formula, case, functional, remark, activation barrier from the separately adsorbed reactants [eV]
step in which adsorbed Ru(CH2CHCH2)2 and adsorbed O react to give adsorbed Ru(CH2CHCH2)(CH2CHCH) and adsorbed OH on Ru(0001), -, optB88-vdW//rev-vdW-DF2, "the same calculation in rev-vdW-DF2 missed its lab check; a lower path, on which other bonds change too, may exist; the barrier may be far too high, as the path may not begin at the reactant's lowest pose", 1.65
"hydrogen abstraction from N2H4* by acac*, yielding NH2NH* and Hacac*, on Mo(321)", "Hacac: acetylacetone (enol), acac: acetylacetonate", rev-vdW-DF2, this method missed its lab check, 1.20